Simulation summary

r2SCAN+rVV10 predicts that a surface O atom (bonded to 2 Si, and to Mo of the adsorbate; 2.0 Å below the adsorbate-free surface's top heavy atom) beside reacted Mo(NMe2)4 (inserted into a surface Si-O bond) on amorphous SiO2 with 4.1 F per nm² (coverage 0.69 per nm²) (remark: one small patch, and a learned potential made the glass; the surface is metastable, as it has a lower form; other products may be lower) has a shortest bond length O-Si of 1.66 Å, a longest bond length O-Si of 1.67 Å and a bond length O-Mo (to the adsorbate) of 2.57 Å.